Within Boltzmann equation in r2SCAN, Li4Ti3Sn2O12 (C2/c, no. 15) (temperature: 300) is found to have a mean κ_lat at T = 300 K obtained by solving the phonon Boltzmann equation with r2SCAN force constants of 2.57 W m-1 K-1, a minimum over directions of the r2SCAN lattice thermal conductivity (LTC) at 300 K of 2.15 W m-1 K-1, a κL,max/κL,min at 300 K (r2SCAN, BTE) of 1.39, an average frequency-normalised phonon linewidth at 300 K (Boltzmann transport, r2SCAN) of 5.44 % and a coherence fraction κC/(κP + κC) at 300 K from r2SCAN BTE calculations of 30.65 %.
Within Boltzmann equation in r2SCAN+rVV10, Cd3Te2Se (Imm2) (temperature: 300) is found to have a mean κ_lat at T = 300 K obtained by solving the phonon Boltzmann equation with r2SCAN force constants of 3.91 W m-1 K-1, a 300 K lattice thermal conductivity (LTC) in the lowest-κ direction from r2SCAN Boltzmann transport calculations of 3.65 W m-1 K-1, a κL,max/κL,min at 300 K (r2SCAN, BTE) of 1.12, an average frequency-normalised phonon linewidth at 300 K (Boltzmann transport, r2SCAN) of 3.48 % and a coherence fraction κC/(κP + κC) at 300 K from r2SCAN BTE calculations of 2.67 %.
Within Boltzmann equation in r2SCAN, ordered Mg0.4Cd0.6Te0.2S0.8 (Cmc21, no. 36) (temperature: 300, grain: 20) is found to have a mean κ_lat at T = 300 K obtained by solving the phonon Boltzmann equation with r2SCAN force constants of 3.23 W m-1 K-1, a 300 K lattice thermal conductivity (LTC) in the lowest-κ direction from r2SCAN Boltzmann transport calculations of 2.53 W m-1 K-1, a κL,max/κL,min at 300 K (r2SCAN, BTE) of 1.63, an average frequency-normalised phonon linewidth at 300 K (Boltzmann transport, r2SCAN) of 1.57 %, a coherence fraction κC/(κP + κC) at 300 K from r2SCAN BTE calculations of 4.32 % and a direction-averaged κL (r2SCAN, 300 K, 20 nm grains) of 0.923 W m-1 K-1.
MgZn2O3 (Cmc21, no. 36) (temperature: 300) was studied in Boltzmann equation in r2SCAN, where its mean κ_lat at T = 300 K obtained by solving the phonon Boltzmann equation with r2SCAN force constants equals 26.07 W m-1 K-1, its 300 K lattice thermal conductivity (LTC) in the lowest-κ direction from r2SCAN Boltzmann transport calculations equals 23.52 W m-1 K-1, its κL,max/κL,min at 300 K (r2SCAN, BTE) equals 1.28, its mean phonon Γ/ω (r2SCAN, 300 K) equals 0.9 % and its wave-like tunneling fraction of the lattice thermal conductivity at 300 K calculated with r2SCAN equals 0.79 %.
Within Boltzmann equation in r2SCAN, NaHoSe2 (R-3m, no. 166) (temperature: 300, grain: 20) is found to have a mean κ_lat at T = 300 K obtained by solving the phonon Boltzmann equation with r2SCAN force constants of 3.35 W m-1 K-1, a 300 K lattice thermal conductivity (LTC) in the lowest-κ direction from r2SCAN Boltzmann transport calculations of 1.41 W m-1 K-1, a κL,max/κL,min at 300 K (r2SCAN, BTE) of 3.07, an average frequency-normalised phonon linewidth at 300 K (Boltzmann transport, r2SCAN) of 1.78 %, a coherence fraction κC/(κP + κC) at 300 K from r2SCAN BTE calculations of 3.30 % and a direction-averaged κL (r2SCAN, 300 K, 20 nm grains) of 1.83 W m-1 K-1.
Mg2CdSe3 (Cmc21, no. 36) (temperature: 300) was studied in Boltzmann equation in r2SCAN, where its mean κ_lat at T = 300 K obtained by solving the phonon Boltzmann equation with r2SCAN force constants equals 5.89 W m-1 K-1, its minimum over directions of the r2SCAN lattice thermal conductivity (LTC) at 300 K equals 5.24 W m-1 K-1, its ratio of the largest to the smallest principal lattice thermal conductivity at 300 K calculated with r2SCAN equals 1.28, its mean phonon Γ/ω (r2SCAN, 300 K) equals 1.0 % and its coherence fraction κC/(κP + κC) at 300 K from r2SCAN BTE calculations equals 1.58 %.
Within Boltzmann equation in r2SCAN, MgZrO3 (R-3) (temperature: 300) is found to have a mean κ_lat at T = 300 K obtained by solving the phonon Boltzmann equation with r2SCAN force constants of 8.93 W m-1 K-1, a minimum over directions of the r2SCAN lattice thermal conductivity (LTC) at 300 K of 8.76 W m-1 K-1, a κL,max/κL,min at 300 K (r2SCAN, BTE) of 1.06, an average frequency-normalised phonon linewidth at 300 K (Boltzmann transport, r2SCAN) of 1.86 % and a coherence fraction κC/(κP + κC) at 300 K from r2SCAN BTE calculations of 4.53 %.
Within Boltzmann equation in r2SCAN, CuTaO3 (C2/m, no. 12) (temperature: 300) is found to have a mean κ_lat at T = 300 K obtained by solving the phonon Boltzmann equation with r2SCAN force constants of 3.09 W m-1 K-1, a 300 K lattice thermal conductivity (LTC) in the lowest-κ direction from r2SCAN Boltzmann transport calculations of 1.80 W m-1 K-1, a κL,max/κL,min at 300 K (r2SCAN, BTE) of 2.75, an average frequency-normalised phonon linewidth at 300 K (Boltzmann transport, r2SCAN) of 3.18 % and a coherence fraction κC/(κP + κC) at 300 K from r2SCAN BTE calculations of 10.12 %.
ZrSnO4 (P2/c, no. 13) (temperature: 300) was studied in Boltzmann equation in r2SCAN, where its mean κ_lat at T = 300 K obtained by solving the phonon Boltzmann equation with r2SCAN force constants equals 12.59 W m-1 K-1, its 300 K lattice thermal conductivity (LTC) in the lowest-κ direction from r2SCAN Boltzmann transport calculations equals 10.35 W m-1 K-1, its κL,max/κL,min at 300 K (r2SCAN, BTE) equals 1.40, its average frequency-normalised phonon linewidth at 300 K (Boltzmann transport, r2SCAN) equals 1.30 % and its coherence fraction κC/(κP + κC) at 300 K from r2SCAN BTE calculations equals 3.00 %.
Within Boltzmann equation in r2SCAN+rVV10, MgCd2Se3 (Cmc21, no. 36) (temperature: 300) is found to have a mean κ_lat at T = 300 K obtained by solving the phonon Boltzmann equation with r2SCAN force constants of 3.73 W m-1 K-1, a 300 K lattice thermal conductivity (LTC) in the lowest-κ direction from r2SCAN Boltzmann transport calculations of 3.53 W m-1 K-1, a κL,max/κL,min at 300 K (r2SCAN, BTE) of 1.16, an average frequency-normalised phonon linewidth at 300 K (Boltzmann transport, r2SCAN) of 1.68 % and a coherence fraction κC/(κP + κC) at 300 K from r2SCAN BTE calculations of 2.52 %.
Y3CoO6 (R-3) (temperature: 300) was studied in Boltzmann equation in r2SCAN, where its mean κ_lat at T = 300 K obtained by solving the phonon Boltzmann equation with r2SCAN force constants equals 11.63 W m-1 K-1, its minimum over directions of the r2SCAN lattice thermal conductivity (LTC) at 300 K equals 9.26 W m-1 K-1, its ratio of the largest to the smallest principal lattice thermal conductivity at 300 K calculated with r2SCAN equals 1.38, its mean phonon Γ/ω (r2SCAN, 300 K) equals 1.2 % and its coherence fraction κC/(κP + κC) at 300 K from r2SCAN BTE calculations equals 3.29 %.
Within Boltzmann equation in r2SCAN+rVV10, Ag2CuAsS4 (Pc) (temperature: 300) is found to have a mean κ_lat at T = 300 K obtained by solving the phonon Boltzmann equation with r2SCAN force constants of 0.42 W m-1 K-1, a 300 K lattice thermal conductivity (LTC) in the lowest-κ direction from r2SCAN Boltzmann transport calculations of 0.34 W m-1 K-1, a κL,max/κL,min at 300 K (r2SCAN, BTE) of 1.33 and a mean fractional phonon linewidth ⟨Γ/ω⟩ at T = 300 K from vdW-corrected r²SCAN of 6.4 %.